Simulation summary

(2×1) structure of the clean Si0.75Ge0.25(001) surface, reaction PH3(g) → PH2* + H* (dissociative adsorption) at the two atoms of one dimer (bare Si and bare Si), 2.41 nm² supercell by transition-state theory on rev-vdW-DF2//r2SCAN+rVV10 (remark: r2SCAN+rVV10 missed its lab check on barriers; one random arrangement of the alloy) → log10 of the surface reaction rate constant in s⁻¹, starting from the adsorbed state, at 800 °C 8.9, log10 of the surface reaction rate constant in s⁻¹, starting from the adsorbed state, at 1000 °C 9.5
non-crystalline In–Ga–Zn oxide with [In]:[Ga]:[Zn] = 10:1:1, O atom (neighbours In at 2.04 Å (which has 5 O), In at 2.08 Å (6 O), In at 2.09 Å (5 O)), quenched sample no. 4, free of defects, convolved with a 1 eV broadening function, energies calibrated on the observed peak of ZnO by LAK with a full core hole on r2SCAN geometries (remark: such values missed their lab check; a learned potential made the glass) → O K-edge XANES onset energy at σ = 0.25 Mb 531.33 eV, spectral centroid Ec of the oxygen K-edge absorption in the range 528 to 548 eV 538.75 eV, O K-edge XAS peak position (1st of 4 peaks) 533.1 eV, O K-edge XAS peak position (peak 2 of 4) 538.4 eV, O K-edge absorption peak energy (3rd of 4 peaks) 540.9 eV, energy position of peak 4 of 4 in the O K-edge X-ray absorption near-edge structure 544.1 eV
oxygen vacancy near the a-Al2O3/a-InGa3Zn2O8 interface, 5.0 Å from interface 1 in a-InGa3Zn2O8, coordinated by 2 Ga and 2 Zn by HSE06 (remark: one site in one model; the glass itself may hold the carrier; includes a wider rearrangement of the stack; not converged with the cell's size; a lower structure may be missing; this method missed its lab check) → (+2/0) charge transition level above the a-InGa3Zn2O8 VBM 2.54 eV, conduction band minimum of amorphous InGa3Zn2O8 minus the (+2/0) charge transition level 0.32 eV, (+2/0) charge transition level above the a-Al2O3 VBM 2.31 eV, conduction band minimum of amorphous Al2O3 minus the (+2/0) charge transition level 3.13 eV
isolated neutral Ca–Ni diatomic system, lowest-energy state found, with respect to the isolated atoms by scalar-relativistic r2SCAN (remark: not checked against measurements) → interaction energy ΔE_int at 1.1 Å 36.56 eV, interaction energy ΔE_int at 1.2 Å 21.11 eV, interaction energy ΔE_int at 1.3 Å 11.54 eV, interaction energy ΔE_int at 1.4 Å 5.768 eV, interaction energy ΔE_int at 1.5 Å 2.374 eV, interaction energy ΔE_int at 1.6 Å 0.420 eV
the gas-phase dissociation TiCl4(OH2)⁺ → TiCl3(OH2) + Cl⁺ by ωB97M-V//ωB97X-D3(BJ) (remark: not checked against measurements) → fragmentation energy at 0 K 5.92 eV
gaseous Cu(dmap)2, name: bis(1-dimethylamino-2-propoxo)copper by r2SCAN-D4//ωB97X-D3(BJ) (remark: not checked against measurements) → vertical ionization energy 6.31 eV, adiabatic ionisation potential (AIP) 5.99 eV, electron affinity (adiabatic, anion rearranged) 0.70 eV
S substituting for Al at the Σ7 (321)[-111] symmetric tilt grain boundary in CsCl-type NiAl, one solute atom per 0.92 nm² by RPBE (remark: not checked against measurements) → Rice-Wang change in work of separation per solute atom, solute at its most stable site on either fracture surface (negative if embrittling) -1.75 eV
(Y, Cl) co-doped anatase TiO2 (1 Y_Ti + 1 Cl_O in 8 f.u.), most stable configuration found, fully relaxed cell, P1 symmetry, ideal anatase axes with a ≤ b by PBEsol (remark: not checked against measurements; functionals give different space groups) → a-axis lattice constant 3.847 Å, unit-cell edge length b 3.860 Å, lattice parameter c 9.943 Å, volume per formula unit 36.87 Å³, max(abs(α − 90°), abs(β − 90°), abs(γ − 90°)) 2.6 deg
SiF3CH3 adsorbed on Si-terminated NiSi2(111) by detailed balance with unit sticking on r2SCAN+rVV10//rev-vdW-DF2 (remark: the same calculation in rev-vdW-DF2 missed its lab check on binding energies) → lg(k_des/s⁻¹) at T = 200 °C 12.8, lg(k_des/s⁻¹) at T = 300 °C 13.1, lg(k_des/s⁻¹) at T = 400 °C 13.3
decomposition of surface-bound C2H4 to 2 surface-bound CH2 fragments on aluminum/scandium-terminated Al3Sc(111) by harmonic transition-state theory on optB88-vdW//rev-vdW-DF2 (remark: the same calculation in rev-vdW-DF2 missed its lab check on barriers) → log10 of the forward rate constant in s⁻¹ at 200 °C 0.5, log10 of the forward rate constant in s⁻¹ at 300 °C 2.9, log10 of the forward rate constant in s⁻¹ at 400 °C 4.5, common logarithm of the rate constant of the back reaction in s⁻¹ per site, at 300 °C and unit coverages -3.1, log10 of the reactive sticking coefficient at 300 °C -5.6
gaseous IrO2F, name: fluorodioxoiridium by r2SCAN-D4//ωB97X-D3(BJ) → electronic energy difference (triplet minus singlet) 0.20 eV
the aqueous cleavage of the Ga-P bond of Ga(OH)2(H2O)-PH2 (a cluster model of GaP) by water, 3 further explicit waters, in pure water, hydrolysis by PBE0-D3(BJ)/SMD//B3LYP-D4 (remark: this method missed its lab check; includes the metal's uptake of water; the metal may hold too few waters) → ΔG of the reactant complex vs. separated reactants (25 °C) -13.2 kJ mol⁻¹, relative Gibbs free energy of transition state 1 (H transfer, 25 °C, separated reactants = 0) 44.8 kJ mol⁻¹, free-energy change at 25 °C from the separated reactants to the intermediate with the bond unbroken and no new group besides water on the metal 8.9 kJ mol⁻¹, free energy of the product complex with respect to the isolated reactants at 25 °C -8.4 kJ mol⁻¹
ZrO2 [Pca21], Si on Zr's site by r²SCAN (remark: this charge state isn't settled) → minimum Si–O interatomic distance in charge state +4 1.71 Å, distance of the Si atom from the lattice site, charge +4 0.71 Å, minimum Si–O interatomic distance in charge state +2 1.68 Å, distance of the Si atom from the lattice site, charge +2 0.24 Å
substitutional Cl on the O site in amorphous In-Zn-O (In:Zn = 1:1) by HISS (remark: a learned potential made the glass; not checked against measurements; some sites trap no further electrons; some of its traps are shallow in r2SCAN, and may ionise in a larger cell) → standard deviation of the ε(+1/-1) transition level across defect sites 0.33 eV
Ru substituting for Al at the Σ5 (310)[001] symmetric tilt grain boundary in CsCl-type RuAl, one antisite atom per 0.84 nm² by PBEsol (remark: not checked against measurements) → Rice-Wang strengthening energy per antisite atom (positive = strengthening, negative = embrittling), antisite atom at its most stable site on either fracture surface 0.75 eV
α-quartz SiO2 [P3221], interstitial F next to interstitial F, charge -1, spin 1/2, about C1 symmetry, nucleus: Si with 4 O at 1.60 to 1.63 Å, 3.44 Å from the atom with the most spin by r2SCAN on HSE06 geometries (remark: this charge is never the stable one; HSE06, which gave the structure, may spread the hole too far) → site spin magnetisation (Voronoi-cell integration) 0.002 electrons
bare Ru(0001), reaction [C6H13S]* + RuO4 → [C6H13S]ORuO3* at a full inhibitor layer of hexanethiol (bound by HexSH → C6H13S* + ½ H2; 5.7 per nm²), 1.57 nm² cell by optB88-vdW//r2SCAN+rVV10 (remark: not checked against measurements) → energy change of reaction from isolated reactants to adsorbed products -1.37 eV
parallel-stacked bilayer MoS2 in AbA BcB registry, stacking listed bottom to top, anions in uppercase by rev-vdW-DF2 with spin-orbit coupling (remark: not checked against measurements) → VB splitting at K (top two bands) 68 meV, interlayer electrostatic potential difference (top minus bottom, averaged over each layer's atoms) -60.8 mV
splitting of chemisorbed SiH3Br into adsorbed SiH3 and a bromine adatom on Si-terminated Mo5Si3(110) by r2SCAN+rVV10//rev-vdW-DF2 (remark: the same calculation in rev-vdW-DF2 missed its lab check; the barrier may be too low, as DFT didn't follow the whole path; it probably has a faster way to split) → activation energy from the adsorbed reactant 0.65 eV, Ea,app (from the gas-phase reactant) -0.83 eV
Si–N bond cleavage in Si(OSiH3)2(OH)-NHSiH3 (silicon oxynitride cluster model) via acid hydrolysis with H3O⁺ in water, extra explicit waters: 3, etchant: 1 M, mechanism: associative by ωB97M-V/SMD//B3LYP-D4 (remark: this method missed its lab check; ωB97M-V's Si-N barriers are far below those from measured etch rates) → in vacuo electronic energy contribution to the free energy of activation at 25 °C -93.5 kJ mol⁻¹, continuum solvation contribution to the Gibbs energy of activation at 25 °C 60.8 kJ mol⁻¹, zero-point correction to the Gibbs free energy barrier at 25 °C 18.8 kJ mol⁻¹, thermal enthalpy component of the free energy barrier at 25 °C -4.6 kJ mol⁻¹, entropic contribution (−TΔS‡) to the Gibbs free energy of activation at 25 °C 66.1 kJ mol⁻¹
Al2O3 (alumina), O PKA, corundum lattice, 190-atom box at 0 K, 42.8 eV transferred to an atom with 4 bonds to Al, knock-on direction roughly 3° from [11-20], 24° from heading straight at a bonded atom, O atom 4.8 Å ahead lying 0.2 Å off the initial line of flight, single simulation by r2SCAN molecular dynamics → instantaneous KE of the primary recoil (t = 2.51 fs) 37.43 eV, instantaneous KE of the primary recoil (t = 4.18 fs) 25.04 eV, instantaneous KE of the primary recoil (t = 5.55 fs) 17.70 eV, instantaneous KE of the primary recoil (t = 8.64 fs) 17.59 eV, instantaneous KE of the primary recoil (t = 12.67 fs) 13.81 eV, instantaneous KE of the primary recoil (t = 18.28 fs) 9.00 eV
amorphous InGaZnO4 cooled from the melt at 3 K/ps, Zn atom (bonded to 4 O; 3.70 Å from the defect) at an O vacancy holding two H (charge +2; as one H on metal and a hydroxyl; the missing O was bonded to 3 In and 1 Zn; nearest metals In at 2.1 Å, In at 2.1 Å, In at 2.6 Å, Zn at 2.7 Å and Ga at 3.2 Å) by r²SCAN (remark: not checked against measurements; a learned potential made the glass; without the cell's charged background, about 0.2 eV higher per unit of positive charge; with the core hole its sign may differ) → Zn 1s BE shift (initial state only) vs. mean Zn BE of the defect-free film 0.27 eV, initial-state ΔBE(Zn 1s) vs. the same atom without the defect 0.08 eV
antipolar orthorhombic (Pbca) Hf0.5Zr0.5O2 with Er on 12.5% of the cation sites and compensating vacancies on 3.12% of the O sites, stress-free, one quasi-random Hf14Zr14Er4O62 cell by PBEsol (remark: not checked against measurements; 4f levels left out) → calculated band-gap energy (counting any defect levels) 3.75 eV
interstitial H2O (molecular or as 2 OH) in a-In-Ga-Zn-O with In:Ga:Zn = 4:1:1 by HISS (remark: a learned potential made the glass; not checked against measurements, and a related check on crystals missed) → standard deviation over sites beside voids of the energy as two hydroxyls less that as the whole molecule 0.49 eV